We ran vdW-DF-cx on AuAg (Pmma) and found that its mean density of states in a window of roughly ±0.2 eV centred on E_F is 0.274 states/eV per atom and its ⟨v_F⟩ is 12.20 10⁵ m/s.

We ran HISS on Ta2Nb2C3 (R-3m) and found that its mean density of states in a window of roughly ±0.2 eV centred on E_F is 0.152 states/eV per atom.

When Y3N2 (R-3m) is calculated with r2SCAN+SOC, the mean density of states in a window of roughly ±0.2 eV centred on E_F is 0.581 states/eV per atom.

We ran DFT-r2SCAN on BaCuGa3 (I4mm) and found that its mean density of states in a window of roughly ±0.2 eV centred on E_F is 0.389 states/eV per atom.